First-principles data

crystal	space group	theory	remark	lattice thermal conductivity anisotropy κ$_{max}$/κ$_{min}$ at 300 K (r2SCAN+U)	lattice thermal conductivity κ$_{l}$ along the lowest-conductivity direction, calculated with r²SCAN+U at 300 K [W/m-K]	Tr(κ$_{ph}$)/3 at 300 K from the phonon Boltzmann equation at the r2SCAN+U level [W/m-K]
NiSeO4	Cmcm	Boltzmann equation in r2SCAN+U	without scattering by spins	1.43	9.27	10.86